Simulation summary

When VIrGa (10$\bar{1}$0) (No. 189) (6.2 Å slab) is calculated with PET-OMat-S (machine-learned potential), the surface formation energy is 2.1 J/m^2.
When Zn$_{2}$InAl$_{2}$ (100) (No. 139) (9.9 Å slab) is calculated with r²SCAN+SOC, the surface formation energy is 0.9 J/m^2.
We ran PET-OMat-S (machine-learned potential) on LaPd$_{8}$In$_{2}$ (010) (No. 2) (12.3 Å slab) and found that its surface formation energy is 1.1 J/m^2.
When the (110) surface of Ti4Ru5Ge (P4/mmm) (8.6 Å film) is calculated with HSE06 (remark: doubtful: it includes the strain energy of another functional's geometry), the surface formation energy is 2.6 J/m^2.
When Ni$_{6}$GeTe$_{2}$ (100) (No. 107) (3.7 Å slab) is calculated with r²SCAN, the surface formation energy is 1.2 J/m^2.
We ran PET-OMat-S (machine-learned potential) on CaCuSn (100) (No. 129) (6.7 Å slab) and found that its surface formation energy is 0.8 J/m^2.
We ran PBEsol on the (11-20) surface of AgAl7 (R-3m) (4.3 Å film) and found that its surface formation energy is 1.1 J/m^2.
We ran r²SCAN+SOC on ordered InP$_{0.2}$As$_{0.6}$Sb$_{0.2}$ (010) (No. 44) (8.7 Å slab) (remark: doubtful: it includes the strain energy of another functional's geometry) and found that its surface formation energy is 0.5 J/m^2.
When Lu$_{2}$Pt (001) (No. 62) (12.7 Å slab) is calculated with N12 (remark: doubtful: it includes the strain energy of another functional's geometry), the surface formation energy is 1.3 J/m^2.
When Ir$_{2}$Rh$_{3}$ (010) (No. 11) (3.8 Å slab) is calculated with PBEsol, the surface formation energy is 3.0 J/m^2.
When Nb$_{3}$VN$_{4}$ (11$\bar{2}$0) (No. 156) (7.8 Å slab) is calculated with r²SCAN+SOC (remark: doubtful: it includes the strain energy of another functional's geometry), the surface formation energy is 1.4 J/m^2.
We ran HSE06 on the (11-20) surface of MoMnGaC (P-3m1) (5.9 Å film) (remark: doubtful: it includes the strain energy of another functional's geometry) and found that its surface formation energy is 2.0 J/m^2.